First-principles data

Calculations on gaseous SeBr⁻ (singlet, anion of: selenium monobromide) with ωB97X-D3(BJ) yield a Se–Br interatomic distance of 2.374 angstrom.